Simulation summary

Ba2EuTaO6 (R-3), at 300 K; r²SCAN; cubic-to-harmonic force ratio in percent at classical thermal displacements: 16; percent 4-phonon contribution to τ⁻¹ of heat-carrying phonons: 28; percentage of κ_lat carried by phonon coherences: 27